Simulation summary

Formula & Space group & System & Functional & Remark & Result \\
\hline
ordered YSe0.25S1.75 & P1 & - & HSE06 & - & theoretical density 3.918 g/cc; mean nearest-neighbour distance 2.525 Å; a 4.935 Å; lattice parameter b 7.876 Å; c 8.453 Å; average distance from S to the nearest atom 2.356 Å \\
barium magnesium fluoride (BaMgF4) & Cmc2_1 & (010)-oriented surface, 7.3 Å film & r2SCAN+SOC & doubtful: it includes the strain energy of another functional's geometry & surface energy per unit area 0.4 J/m^2 \\
Li4BaBi2 & C2/m & - & PBEsol & - & theoretical VBM–CBM gap 0.3 eV \\
LiCaSb & Pnma & Mg atom occupying a Li lattice site (MgLi), 1 in 8 & PBEsol & - & substitution energy 1.0 eV \\
La2Rh2Au & Cmmm & neutral La vacancy, 25-atom cell, from the pure elements & r2SCAN & - & formation enthalpy 3.8 eV \\
RhAl3 & P6_3/mmc & (11-20)-oriented surface, 8.5 Å film & r2SCAN+D3(BJ) & - & density of electronic states g(E) within roughly 0.2 eV on either side of the Fermi level 0.280 states/eV per atom \\
Ti3NbCo4Cu2 & Amm2 & - & HSE06 & - & volume per atom 13 A^3/atom \\
Sr3Ga4 & Immm & (100)-oriented surface, 8.6 Å film & r2SCAN & - & surface energy per unit area 0.8 J/m^2 \\
LaZnPS & R-3m & (11-20)-oriented surface, 10.8 Å film & r2SCAN & - & surface energy per unit area 0.5 J/m^2 \\
Sr2CN2F2 & P-3m1 & - & PBEsol & - & volume per atom 17 A^3/atom \\
U4ReOsAl6 & P-3m1 & (10-10)-oriented surface, 4.5 Å film & PBEsol & - & mean nearest-neighbour distance 2.582 Å; film thickness measured between the outermost atomic centers 2.929 Å; minimum interatomic distance 2.467 Å \\
Ti3GaO & Cmcm & (110)-oriented surface, 5.9 Å film & PBEsol & - & density of electronic states g(E) within roughly 0.2 eV on either side of the Fermi level 1.030 states/eV per atom \\
Ta2BSe2 & R-3m & sheet, 2 layers & rev-vdW-DF2 & - & density of electronic states g(E) within roughly 0.2 eV on either side of the Fermi level 0.343 states/eV per atom \\
Nb3Co8Pt & P3m1 & Ta substituting for Nb (next to 12 Co, 1 Nb and 3 Pt), 1 in 9 & PET-OMat-S (machine-learned potential) & not the ground state & substitution energy -0.2 eV \\
NaIrS2 & P-3m1 & - & LDA & - & hole effective mass (harmonic mean over directions) 0.860 m0 \\
NbTi5C6 & P2/m & O atom occupying a C lattice site (OC) (site 2 of 4), 1 in 24 & HSEsol & - & density of electronic states g(E) within roughly 0.4 eV on either side of the Fermi level 0.174 states/eV per atom \\
ScPd7Ga2 & I4/mmm & - & PET-OMAD-S (machine-learned potential) & - & volume per atom 16 A^3/atom \\
Sr2NiCuSb2 & P-6m2 & Fe atom occupying a Ni lattice site (FeNi), 1 in 4 & vdW-DF2 & doubtful & density of electronic states g(E) within roughly 0.4 eV on either side of the Fermi level 0.445 states/eV per atom \\
ZrTiPd2Cu2In2 & P-4m2 & Pb atom occupying an In lattice site (PbIn) (14-fold site), 1 in 8 & PBEsol & - & density of electronic states g(E) within roughly 0.4 eV on either side of the Fermi level 0.416 states/eV per atom \\
Ir2RhS8 & P-1 & - & r2SCAN & - & average bond length from Rh to its 6 closest atoms 2.381 Å \\
Zr3Ta2Ge3 & P6_3/mcm & Y atom occupying a Zr lattice site (YZr), 1 in 12 & PBEsol & - & substitution energy 0.1 eV \\
SrLa2S2F4 & I4/mmm & Ba atom occupying a La lattice site (BaLa), 1 in 10 & r2SCAN+rVV10 & doubtful & total spin moment per cell 0.429 μ_B; maximum local spin moment 0.043 μ_B \\
HfPt2S2Se4 & P3m1 & Cl atom occupying a S lattice site (ClS) (next to 3 Hf), 1 in 8 & HSE06+D3(BJ) & doubtful: it includes the strain energy of another functional's geometry & substitution energy 0.4 eV \\
Be2Hf & P6/mmm & (11-20)-oriented surface, 15.1 Å film & r2SCAN & - & mean nearest-neighbour distance 2.332 Å; film thickness measured between the outermost atomic centers 13.13 Å; minimum interatomic distance 2.157 Å \\
Pb2Si & Fm-3m & - & r2SCAN & doubtful & density of electronic states g(E) within roughly 0.4 eV on either side of the Fermi level 0.454 states/eV per atom \\
silver tetracyanoborate (AgBC4N4) & P-43m & - & HSE06 & - & Hill shear modulus 4.41 GPa; aggregate Young's modulus Y (VRH) 12.66 GPa; elastic stiffness constant C11 35.81 GPa; elastic stiffness constant C12 31.16 GPa; elastic stiffness constant C44 6.76 GPa; Voigt-Reuss-Hill Poisson ratio ν_VRH 0.435 \\
Ba2MnO4 & I4/mmm & (001)-oriented surface, 13.1 Å film & r2SCAN+rVV10 & not the ground state & surface energy per unit area 0.5 J/m^2 \\
KAuSe2 & P4/mbm & neutral Au vacancy (VAu), 32-atom cell, from the pure elements & PBEsol & - & formation enthalpy 1.5 eV \\
ordered IrGa0.2Al0.8 & P4/mmm & neutral Ir vacancy (VIr) (site 1 of 3), 40-atom cell & HSE12s & - & density of electronic states g(E) within roughly 0.4 eV on either side of the Fermi level 0.154 states/eV per atom \\
NiAgCu4Al2 & R3m & - & r2SCAN & - & a 4.143 Å; c 20.40 Å; theoretical density 7.799 g/cc; mean nearest-neighbour distance 2.482 Å; minimum interatomic distance 2.430 Å \\
CoNi & P-6m2 & Au atom occupying a Ni lattice site (AuNi), 12.5% Au & r2SCAN & - & density of electronic states g(E) within roughly 0.4 eV on either side of the Fermi level 0.944 states/eV per atom; spin polarization near EF -70.80 %; total spin moment per cell 19.99 μ_B; maximum local spin moment 1.990 μ_B \\
Ca2Pt2In & C2/c & (100) surface, 14.5 Å film & r2SCAN & - & surface energy per unit area 1.1 J/m^2 \\